Simulation summary

Task: estimate the DFT-PBEsol result for orthorhombic C4Ti2VZr in Pmmm (-3.6% biaxial strain in the (001) plane, other dimensions held).
Answer: density of states within about 0.2 eV of the Fermi energy 0.294 states/eV per atom

Q: What does DFT-PBEsol give for cubic GeTa in F-43m?
A: The density of states within about 0.2 eV of the Fermi energy is 0.821 states/eV per atom and the ⟨v_F⟩ is 3.802 10⁵ m/s.

Q: What does LDA (VWN) give for a 2D form of MoS6TaZr?
A: The density of states within about 0.2 eV of the Fermi energy is 0.659 states/eV per atom and the largest on-site spin moment is 0.000 Bohr magnetons.

Q: What does DFT (LDA) give for Bi in Fm-3m (remark: doubtful)?
A: The density of states within about 0.2 eV of the Fermi energy is 0.694 states/eV per atom.

Q: What does DFT-PBE give for cubic CoFeO6Pb2 in Fm-3m (at 12 GPa)?
A: The density of states within about 0.2 eV of the Fermi energy is 0.550 states/eV per atom, the spin polarization near the Fermi level is -6.90 % and the largest on-site spin moment is 2.435 Bohr magnetons.

Task: estimate the DFT-r2SCAN result for hexagonal AlSb in P63/mmc.
Answer: density of states within about 0.2 eV of the Fermi energy 0.310 states/eV per atom, ⟨v_F⟩ 8.489 10⁵ m/s and ΔE relative to the ZB phase 285.6 meV/atom

Task: estimate the DFT-PBE result for a 2D form of HfSe2Te2Ti (+2% biaxial strain in its plane) (remark: doubtful).
Answer: density of states within about 0.2 eV of the Fermi energy 0.258 states/eV per atom

Task: estimate the DFT-PBE result for orthorhombic Si4TiV in F222 (at 1.5 GPa).
Answer: density of states within about 0.2 eV of the Fermi energy 0.334 states/eV per atom

Task: estimate the DFT-r2SCAN result for monoclinic Ge7Sn in Cm (remark: doubtful).
Answer: density of states within about 0.2 eV of the Fermi energy 0.011 states/eV per atom

Q: What does LDA+SOC give for AlRu in Pm-3m (on the lattice of AlNi)?
A: The density of states within about 0.2 eV of the Fermi energy is 0.649 states/eV per atom and the ⟨v_F⟩ is 6.437 10⁵ m/s.

Task: estimate the DFT-PBE result for Pd3Cu in Cmmm.
Answer: density of states within about 0.2 eV of the Fermi energy 1.158 states/eV per atom and ⟨v_F⟩ 3.183 10⁵ m/s

Q: What does DFT-PBE give for Ag5CuSn2 in Pm (+2.4% biaxial strain in the (001) plane, other dimensions held)?
A: The density of states within about 0.2 eV of the Fermi energy is 0.296 states/eV per atom.

Task: estimate the DFT-PBEsol result for cubic Al2NiTi in Fm-3m (at 4.5 GPa).
Answer: density of states within about 0.2 eV of the Fermi energy 1.021 states/eV per atom, ⟨v_F⟩ 2.086 10⁵ m/s and spin polarization near the Fermi level 0.98 %

Task: estimate the DFT-r2SCAN result for tetragonal AlNb2TaW4 in P4/mmm.
Answer: density of states within about 0.2 eV of the Fermi energy 0.775 states/eV per atom

Task: estimate the vdW-DF2 result for rhombohedral CGe4Si4Sn in R3m (at 3 GPa).
Answer: density of states within about 0.2 eV of the Fermi energy 0.060 states/eV per atom

Q: What does DFT-r2SCAN give for trigonal AlGa in P-3m1?
A: The density of states within about 0.2 eV of the Fermi energy is 0.377 states/eV per atom.

Task: estimate the revPBE result for tetragonal Al4CuIr in P4/mmm.
Answer: density of states within about 0.2 eV of the Fermi energy 0.415 states/eV per atom

Task: estimate the rev-vdW-DF2 result for a 2D form of SSe2Te3V3 (on the lattice of Pt3SSe2Te3) (remark: doubtful).
Answer: density of states within about 0.2 eV of the Fermi energy 1.038 states/eV per atom

Q: What does DFT-PBEsol give for cubic BaFe2LaO6 in Fm-3m (-2% uniaxial strain along [111])?
A: The density of states within about 0.2 eV of the Fermi energy is 0.337 states/eV per atom, the spin polarization near the Fermi level is -46.90 %, the largest on-site spin moment is 2.719 Bohr magnetons, the E_strained − E_unstrained is 4.181 meV/atom and the longitudinal stress in uniaxial tension (+) or compression (−) is -5.655 GPa.

Task: estimate the DFT-PBE result for ScN in Fm-3m (on the lattice of NbN).
Answer: density of states within about 0.2 eV of the Fermi energy 0.026 states/eV per atom

Task: estimate the DFT-r2SCAN result for tetragonal SnTe4Zn3 in P4/mmm.
Answer: density of states within about 0.2 eV of the Fermi energy 0.263 states/eV per atom

Q: What does DFT-PBEsol give for Nb4CN3 in P-3m1?
A: The density of states within about 0.2 eV of the Fermi energy is 0.299 states/eV per atom.

Task: estimate the DFT (LDA) result for hexagonal CuMgO2 in P-6m2 (-1% biaxial strain in the (0001) plane).
Answer: density of states within about 0.2 eV of the Fermi energy 0.432 states/eV per atom, ⟨v_F⟩ 3.182 10⁵ m/s, E_strained − E_unstrained 1.810 meV/atom and mean in-plane normal stress in the tension-positive convention -2.772 GPa

Q: What does DFT (LDA) give for trigonal Al2PdSn2 in P-3m1?
A: The density of states within about 0.2 eV of the Fermi energy is 0.419 states/eV per atom.